Calculated properties

When Sr2Pb2GdCu3O8 (P4/mmm) is calculated with DFT (r2SCAN), the nearest-neighbour Cu–O distance is 1.84 Å, the nearest-neighbour Pb–O distance is 2.15 Å, the nearest-neighbour Gd–O distance is 2.42 Å and the nearest-neighbour Sr–O distance is 2.57 Å.

When covellite copper(II) sulfide (P63/mmc) is calculated with DFT (r2SCAN), the S–S nearest-neighbor distance is 2.10 Å and the nearest-neighbour Cu–S distance is 2.18 Å.

We ran DFT (r2SCAN) on SmSF (P4/nmm) and found that its nearest-neighbour Sm–F distance is 2.49 Å and its nearest-neighbour Sm–S distance is 2.87 Å.

When schafarzikite (FeSb2O4) is calculated with r2SCAN+U, the nearest-neighbour Sb–O distance is 1.94 Å and the nearest-neighbour Fe–O distance is 2.11 Å.

When Lu2MoO6 (lutetium molybdenum oxide) (I-42m) is calculated with DFT (r2SCAN), the nearest-neighbour Mo–O distance is 1.77 Å and the nearest-neighbour Lu–O distance is 2.23 Å.

We ran DFT (r2SCAN) on LiGdSe2 (lithium gadolinium selenide) (R-3m) and found that its nearest-neighbour Li–Se distance is 2.86 Å and its nearest-neighbour Gd–Se distance is 2.89 Å.

When BaMg(SO4)2 (R-3) is calculated with DFT (r2SCAN), the nearest-neighbour S–O distance is 1.48 Å, the nearest-neighbour Mg–O distance is 2.08 Å and the nearest-neighbour Ba–O distance is 2.87 Å.

When Sr4OCl6 (P63mc) is calculated with r2SCAN+rVV10, the nearest-neighbour Sr–O distance is 2.34 Å and the nearest-neighbour Sr–Cl distance is 2.96 Å.